Relaxed structures from a DFT study of As on In's site near the interface of HfO2 on In-terminated InAs(001)

They can include metastable forms and reference structures, such as a clean host or a free molecule. Learned potentials proposed many of the starting structures, and made any amorphous part.

A periodic cell (As81H4Hf84In95O190), relaxed in HSE06:
454
Lattice="12.2171 12.2171 0 -12.2171 12.2171 0 -0.5656 0.4822 28.2393" pbc="T T T"
In -6.508 9.624 0.01
In 5.709 9.554 0
O -11.333 12.947 0.043
O 0.894 13.109 0.032
In 2.83 5.95 0.235
In 5.907 15.478 0.236
In -6.355 15.721 0.2
In -0.219 2.761 0.271
In -0.122 15.028 0.285
In -3.615 6.863 0.449
In -3.556 19.132 0.418
In 9.262 11.838 0.494
In -2.897 11.955 0.517
In 2.852 12.379 0.666
In -9.372 12.342 0.754
In 2.736 18.781 0.784
As 4.372 7.732 1.554
As -1.624 8.02 1.638
As 1.129 4.591 1.717
As -4.86 4.877 1.742
As -4.815 17.183 1.745
As -1.545 20.202 1.658
As 1.186 10.743 1.838
As 7.313 10.739 1.804
As -4.85 10.791 1.78
As -7.691 14.021 1.819
As 1.219 16.884 1.766
As -7.707 8.035 1.908
As 10.337 13.789 1.857
As -1.835 13.903 1.866
As 4.553 13.888 1.925
As 1.315 22.935 2.071
In -0.42 6.245 3.168
In 2.77 9.111 3.176
In -0.319 18.467 3.248
In 2.82 3.255 3.26
In 5.819 6.389 3.307
In -3.255 9.221 3.297
In 8.994 9.277 3.28
In -6.252 12.416 3.329
In 2.892 15.44 3.267
In -3.374 15.531 3.294
In 8.825 15.459 3.281
In 5.919 12.281 3.43
In -0.25 12.35 3.354
In 11.968 12.353 3.39
In 5.875 18.529 3.384
In 2.896 21.512 3.546
As 1.332 1.7 4.827
As -1.804 4.697 4.814
As 4.317 4.796 4.811
As 1.225 7.666 4.761
As 7.431 7.809 4.839
As 4.289 10.706 4.779
As 1.335 13.902 4.799
As -1.782 16.958 4.842
As -4.796 7.805 4.902
As -1.806 10.834 4.851
As 10.425 10.83 4.89
As -7.778 10.921 4.923
As 7.404 13.892 4.889
As -4.797 13.959 4.879
As 4.326 16.984 4.863
As 1.274 19.911 4.866
In -0.215 3.215 6.339
In -0.219 9.28 6.296
In 2.83 12.317 6.302
In -0.195 15.42 6.334
In -3.285 6.238 6.373
In 2.771 6.261 6.368
In -6.289 9.349 6.43
In 5.878 9.314 6.366
In -9.38 12.411 6.389
In -3.273 12.383 6.389
In 8.931 12.368 6.417
In 5.853 15.43 6.371
In -6.381 15.481 6.352
In -3.305 18.483 6.375
In 2.802 18.458 6.43
In -0.22 21.507 6.359
As 1.33 10.78 7.847
As 1.257 4.758 7.931
As -1.736 7.77 7.874
As 4.344 7.773 7.879
As 7.415 10.812 7.936
As -1.707 13.894 7.879
As 4.307 13.884 7.868
As 10.508 13.888 7.888
As -7.888 13.958 7.917
As -4.849 16.985 7.9
As 7.375 16.967 7.9
As -1.752 19.988 7.899
As 4.364 20.013 7.901
As 1.344 23.026 7.875
As -4.752 10.847 7.969
As 1.262 16.954 7.95
In -3.244 3.24 9.347
In -3.247 15.462 9.336
In 2.856 9.294 9.434
In -0.2 12.295 9.364
In -6.36 12.387 9.391
In 5.844 12.366 9.382
In 2.813 15.423 9.437
In 2.861 21.521 9.45
In -0.203 24.529 9.388
In 2.799 3.255 9.457
In -0.238 6.313 9.48
In 5.846 6.287 9.453
In -3.223 9.255 9.469
In -0.239 18.52 9.488
In 5.867 18.499 9.451
In -3.255 21.479 9.469
As -4.774 13.931 10.811
As 7.434 13.918 10.801
As 1.258 1.673 10.915
As 1.262 13.861 10.902
As -1.82 4.797 10.96
As 4.282 4.827 11.009
As -4.805 7.764 11.021
As 1.315 7.829 11.032
As -1.578 10.694 10.965
As -7.804 10.81 10.959
As 4.402 10.798 10.957
As -1.821 17.002 10.961
As 4.29 17.025 10.983
As -4.823 19.982 11.023
As 1.313 20.05 11.031
As -1.596 22.916 10.964
In -3.262 12.268 12.173
In 8.948 12.275 12.185
In -6.243 15.519 12.312
In 5.982 15.517 12.307
In -0.298 3.216 12.395
In -9.405 12.345 12.37
In 2.812 12.334 12.38
In -0.295 15.403 12.375
In -3.293 6.28 12.612
In 2.774 6.342 12.641
In -6.272 9.326 12.579
In 5.937 9.331 12.585
In -3.305 18.491 12.599
In 2.784 18.549 12.617
In -0.039 21.564 12.749
In -0.028 9.342 12.753
As -7.738 13.884 13.661
As -1.974 13.882 13.742
As 4.485 13.886 13.655
As 10.231 13.909 13.744
As -4.517 10.808 13.907
As 7.692 10.812 13.914
As 1.218 4.627 14.037
As 1.232 16.821 14.001
As -4.87 16.888 14.118
As 7.346 16.896 14.124
As -1.648 7.675 14.185
As -7.924 7.941 14.17
As 4.289 7.949 14.178
As -10.716 11.042 14.23
As 1.502 11.031 14.241
As -1.658 19.883 14.169
In -6.232 12.358 15.114
In 5.99 12.375 15.126
In -9.151 15.387 15.208
In 3.085 15.396 15.206
In -0.384 0.438 15.322
In -0.393 12.616 15.337
In -3.674 14.926 15.49
In 8.556 14.962 15.515
In -0.703 17.765 15.507
In -6.622 18.293 15.464
In 5.598 18.299 15.485
In -0.701 5.589 15.574
In -2.83 9.506 15.657
In -2.827 21.716 15.652
In -8.972 9.719 15.945
O 3.932 4.883 16.046
In 3.242 9.721 15.958
O -1.147 23.025 16.037
O -1.154 10.792 16.095
O -2.135 16.349 16.116
O 3.926 17.117 16.06
O -2.11 4.151 16.152
O -7.06 10.816 16.225
O 5.145 10.838 16.227
O -5.52 13.903 16.428
O 6.692 13.917 16.445
O -9.522 13.962 16.6
O 2.708 13.955 16.579
O -0.157 1.978 16.822
O -0.151 14.207 16.787
H -3.964 9.307 16.936
H 8.253 9.328 16.932
O -2.792 13.917 17.195
O 9.412 13.963 17.221
O 1.576 9.276 17.325
O 1.589 21.491 17.308
O 5.636 6.328 17.611
O 5.653 18.532 17.641
O -1.292 20.576 17.601
O -3.727 6.54 17.731
O -1.266 8.328 17.665
O -0.428 17.598 17.677
O -3.773 18.769 17.651
Hf -0.265 22.333 17.731
O -0.422 5.39 17.751
O -8.069 9.056 17.808
O 4.155 9.06 17.805
Hf -0.269 10.082 17.795
Hf -1.506 15.45 17.82
Hf -1.496 3.249 17.864
Hf 3.879 5.295 18.048
Hf -10.755 13.925 18.045
Hf 1.461 13.937 18.01
Hf 3.888 17.504 18.069
Hf -6.517 10.363 18.182
Hf 5.689 10.376 18.178
O -11.406 11.948 18.305
O 0.796 11.965 18.285
Hf -6.351 14.034 18.267
Hf 5.863 14.043 18.283
O -7.489 15.584 18.316
O 4.707 15.579 18.315
O 7.552 11.405 18.52
O -7.283 12.289 18.488
O 4.93 12.303 18.502
O 2.289 16.138 18.545
Hf -1.972 18.947 18.504
O 2.31 3.916 18.587
O 2.304 6.521 18.597
Hf -1.933 6.74 18.634
O 10.137 10.913 18.614
O -4.661 11.402 18.552
O -2.089 10.89 18.668
O 2.312 18.757 18.687
Hf -3.115 12.717 18.815
Hf 9.091 12.725 18.813
Hf -5.114 6.812 19.007
O -5.284 8.889 18.999
O 6.931 8.894 18.979
Hf -5.139 19.038 18.97
Hf 2.583 8.689 19.082
O -2.465 16.823 19.141
Hf 2.592 20.904 19.077
O 0.128 3.105 19.22
O -2.458 4.587 19.203
O 0.111 15.326 19.194
O -4.644 14.257 19.261
O 7.564 14.254 19.293
Hf 0.781 17.391 19.426
Hf 0.813 5.208 19.468
O -2.19 14.369 19.639
O -2.18 2.126 19.682
O 0.507 9.646 19.743
Hf 8.656 9.965 19.714
O -9.581 13.522 19.682
O 2.591 13.515 19.673
O 0.479 21.837 19.671
Hf -3.569 9.966 19.766
O -9.3 10.597 19.751
O 2.922 10.61 19.759
O -3.196 7.825 19.931
O -3.194 19.997 19.868
O 4.378 5.159 20.033
O 4.356 17.337 20.048
O -0.453 19.075 19.977
O -4.967 5.094 20.12
O -0.452 6.827 20.117
O -4.973 17.316 20.077
O -7.868 7.918 20.191
O 4.394 7.915 20.195
O -6.862 10.463 20.241
O 5.365 10.471 20.243
Hf 3.476 15.441 20.234
Hf -8.687 15.456 20.216
Hf -3.741 15.737 20.312
Hf -10.99 11.496 20.393
Hf 1.234 11.561 20.352
Hf -7.964 12.135 20.448
O -7.128 14.112 20.415
O 5.046 14.122 20.44
Hf 8.474 15.72 20.36
Hf 4.254 12.133 20.465
O -0.512 12.568 20.545
O 11.745 12.528 20.58
O 9.003 11.844 20.738
O -3.202 11.877 20.779
O 1.911 7.779 20.904
O 2.2 4.905 21.037
O 2.137 17.117 20.979
Hf -0.664 2.395 21.121
Hf -0.681 14.604 21.097
O 1.844 20.08 21.091
O -1.983 21.754 21.233
O -1.981 9.548 21.328
Hf -0.053 20.644 21.262
O -0.239 4.496 21.428
Hf 3.505 6.548 21.427
O -0.284 16.75 21.403
Hf 3.457 18.728 21.407
O -5.328 7.342 21.545
Hf 0.089 8.472 21.485
Hf -6.612 8.909 21.511
Hf 5.65 8.931 21.508
O -5.339 19.524 21.495
O -4.546 9.799 21.73
O 7.69 9.762 21.686
O -9.551 12.152 21.82
O 2.663 12.181 21.82
O 1.211 14.718 21.847
O 1.251 2.491 21.859
O -6.4 12.357 21.91
O 5.802 12.362 21.923
O -2.476 3.279 22.025
O -3.328 5.907 22.045
O -5.226 15.524 22.01
O -2.496 15.464 21.991
Hf -3.333 20.182 22.014
Hf -3.317 7.995 22.085
O 0.347 10.641 22.134
Hf -1.617 11.528 22.067
Hf 10.569 11.533 22.08
O 6.964 15.52 22.057
O -3.34 18.076 22.062
O 0.401 22.671 22.171
Hf -5.299 5.326 22.348
O -8.463 15.099 22.267
O 3.701 15.14 22.282
Hf -5.326 17.54 22.298
O -7.26 17.741 22.547
O 5.012 17.854 22.501
Hf -6.673 14.187 22.592
Hf 5.485 14.192 22.618
O -1.003 1.164 22.706
O -1.064 13.402 22.709
O -1.349 19.671 22.651
Hf -1.623 5.218 22.799
O -1.392 7.488 22.779
O 4.297 8.022 22.799
O -8.008 8.07 22.78
Hf -1.649 17.324 22.811
Hf 1.421 4.393 22.86
Hf 1.43 16.656 22.877
O -6.655 10.128 23.232
Hf -5.072 11.396 23.152
Hf 7.175 11.456 23.182
Hf -9.84 13.634 23.213
Hf 2.299 13.633 23.242
O 1.076 8.502 23.284
O 5.625 10.104 23.256
O 2.736 18.089 23.293
O 2.659 5.969 23.424
O 9.039 12.348 23.391
O -3.121 12.149 23.527
O 0.171 5.722 23.763
O 0.096 17.831 23.825
Hf -2.4 14.198 23.97
Hf 9.908 14.242 23.966
O -3.59 20.315 23.977
O -1.382 22.881 24.042
O -0.898 3.514 24.05
O -3.564 8.152 24.074
O -8.085 13.246 24.1
O -5.437 13.331 24.069
O 4.069 13.294 24.104
O 6.671 13.278 24.105
O -1.336 10.412 24.192
O -1.16 15.745 24.153
O 1.988 3.147 24.324
Hf 0.873 10.419 24.262
O 1.832 15.341 24.34
O -5.375 17.6 24.33
O -5.388 5.352 24.367
O 1.036 12.541 24.378
O -11.143 12.662 24.388
Hf 4.524 18.378 24.411
Hf 0.704 22.837 24.38
Hf 4.653 6.121 24.457
O -2.479 5.412 24.616
Hf 4.338 9.232 24.594
Hf -7.969 9.264 24.56
O -9.487 10.589 24.731
O 2.843 10.596 24.724
O -2.379 17.989 24.678
O 0.385 20.834 24.702
Hf -1.621 20.08 24.801
Hf 1.345 7.147 24.944
Hf -1.586 8.316 24.903
O 8.414 15.187 24.938
O -3.826 15.273 24.923
O -4.559 10.581 24.988
O 7.805 10.585 24.966
O -6.472 7.83 25.053
O 5.834 7.817 25.088
O 3.303 7.589 25.316
O 3.184 19.875 25.257
O -8.005 16.704 25.417
O 4.133 16.763 25.385
O 0.386 8.939 25.522
O -1.571 13.175 25.492
O 10.665 13.214 25.531
Hf -2.722 11.302 25.61
Hf -0.691 4.803 25.7
Hf 7.531 8.643 25.749
Hf 9.656 11.256 25.701
Hf -0.625 17.075 25.715
Hf -4.784 8.591 25.786
Hf -3.988 4.867 25.874
O -0.681 6.839 25.867
Hf -3.933 17.126 25.899
O 1.402 5.317 25.994
Hf -8.319 12.242 26.01
Hf 3.913 12.225 26.015
Hf 7.026 14.005 25.974
Hf -5.214 14.07 25.969
O -2.499 21.38 26.048
O -7.212 10.42 26.088
O 5.086 10.405 26.093
Hf 1.352 19.631 26.118
Hf 2.556 3.699 26.229
O -2.692 9.308 26.222
Hf 0.374 13.345 26.245
O 1.392 17.607 26.171
O -0.676 19.073 26.245
Hf -11.857 13.274 26.302
Hf 2.558 15.933 26.286
O 0.176 23.36 26.317
O -9.75 13.739 26.531
O 2.457 13.702 26.506
O 0.285 3.158 26.602
O -4.127 6.758 26.631
O 0.403 11.327 26.629
O 0.279 15.425 26.577
O -4.092 19.003 26.627
O -3.976 12.732 26.698
O 8.255 12.689 26.689
O -6.909 13.426 26.666
O 5.306 13.414 26.695
O -2.155 4.371 27.025
O 6.891 15.816 26.98
O -5.351 15.899 26.961
O -2.189 16.604 26.963
H 1.6 7.534 27.286
H 2.884 18.968 27.438
O -5.376 8.853 27.709
O 6.975 8.926 27.684
O 10.092 11.171 27.717
O -1.94 11.373 27.692
O 1.003 20.703 27.767
O 3.343 4.627 27.927
As -0.442 10.366 27.89
O -8.739 11.514 27.875
O 3.504 11.487 27.866
O 3.407 16.309 27.976
In -0.383 22.277 28.211
